When the post-reaction complex of the ligand exchange SiF4 + Al(CH3)3 → SiF3CH3 + Al(CH3)2F in the gas phase (spin multiplicity 1) is calculated with ωB97X-D3(BJ), the length of the Si–F bond that is cleaved in the reaction is 2.91 Å, the bond order (Mayer) of the Si–F bond broken on going from reactants to products is 0.05, the length of the Al–C bond that is cleaved in the reaction is 3.89 Å, the bond order (Mayer) of the Al–C bond broken on going from reactants to products is 0.00, the Si–C separation for the bond created by the reaction is 1.82 Å and the Mayer bond order of the Si–C bond formed in the reaction is 1.20.
We ran B3LYP-D4/C-PCM on the third transition state in the aqueous cleavage of the Si-F bond of Si(OH)2F-F by water (3 further explicit waters, in pure water, associative path; at this point: Si-F breaks and 2 H transfers) and found that its length of the Si–F bond to the leaving group is 2.271 Å and its imaginary frequency magnitude is 184 1/cm.
We ran ωB97X-D3(BJ) on the post-reaction complex of the ligand exchange GaF3 + SiH2Cl2 → GaClF2 + SiH2ClF in the gas phase (spin multiplicity 1) and found that its Si–F separation for the bond created by the reaction is 1.66 Å and its Mayer bond order of the Si–F bond formed in the reaction is 0.86.
We ran B3LYP-D4/C-PCM on the second intermediate in the aqueous cleavage of the Si-F bond of Si(OH)F2-F by water (helped by HF) (3 further explicit waters, etchant at 1 mol/L, associative path; at this point: adduct) and found that its length of the Si–F bond to the leaving group is 1.636 Å.
We ran B3LYP-D4/C-PCM on the first transition state in the aqueous cleavage of the Si-F bond of Si(SiH3)3-F (a cluster model of silicon after a halogen's etch) by NH3 (3 further explicit waters, etchant at 1 mol/L, associative path; at this point: Si-N forms) and found that its length of the Si–F bond to the leaving group is 1.665 Å, its imaginary frequency magnitude is 39 1/cm, its Si-N distance (forming bond) is 3.420 Å and its angle of the bond being formed to the leaving-group bond is 166 °.
We ran ωB97X-D3(BJ) on the transition state (TS) of WF6(g) + Si(NH2)4(g) → W(NH2)F5(g) + SiF(NH2)3(g) (singlet path; second reactant: a molecular model of an amino group; surface modeled: silicon nitride) and found that its Si-F distance (forming bond) is 1.96 Å and its Mayer's bond order for the nascent silicon-fluorine bond is 0.41.
We ran ωB97X-D3(BJ) on the product complex of the gas-phase reaction MoOF4 + SiCl(OSiH3)3 → MoOClF3 + SiF(OSiH3)3 (singlet; second reactant: a molecular model of a chloride; surface modeled: silica) and found that its Si–F separation for the bond created by the reaction is 1.63 Å and its Mayer bond order of the Si–F bond formed in the reaction is 0.93.
We ran B3LYP-D4/C-PCM on the first intermediate in the aqueous cleavage of the Si-F bond of Si(OSiH3)3-F (a cluster model of fluorinated SiO2) by water (helped by NH3) (3 further explicit waters, etchant at 1 mol/L, associative path; at this point: adduct) and found that its length of the Si–F bond to the leaving group is 1.725 Å.